Calculated properties

HSE06 predicts that As4Ga4InN [#160] (remark: doubtful: it includes the strain energy of another functional's geometry) has an energy of formation of -0.30 eV per atom.
PBEsol gives CsK2Li3O12Se3 [#44] (remark: doubtful: the cell's symmetry or starting geometry may have kept it from a lower structure) an energy of formation of -1.44 eV per atom.
r2SCAN predicts that the titanium molybdenum carbide Ti3MoC3 [#63] has an energy of formation of -0.82 eV per atom.
PBEsol predicts that the titanium tantalum chromium nitride Ti4Ta3CrN6 [#12] has an energy of formation of -1.42 eV per atom.
vdW-DF-C09 predicts that NbVO5 [Pnma] (remark: doubtful: it includes the strain energy of another functional's geometry) has an energy of formation of -2.70 eV per atom.
PBEsol gives the Sc-Fe-Ru-Pd compound Sc8Fe3RuPd4 [#139] an energy of formation of -0.61 eV per atom.
r²SCAN+SOC predicts that SrPtGa3 [I4mm] (remark: doubtful: it includes the strain energy of another functional's geometry) has an energy of formation of -0.73 eV per atom.
r2SCAN predicts that La3Ag2Zn [P4/mmm] has an energy of formation of -0.29 eV per atom.
SevenNet-l3i5 (machine-learned potential) gives Sc6O5 [C2/m] an energy of formation of -2.68 eV per atom.
PBEsol predicts that the Zr-Ta-Rh compound Zr2TaRh [#123] has an energy of formation of -0.37 eV per atom.
r2SCAN gives the iridium bismuth phosphide IrBiP [#14] an energy of formation of -0.44 eV per atom.
PBEsol predicts that PtCu5 [P2/m] has an energy of formation of -0.07 eV per atom.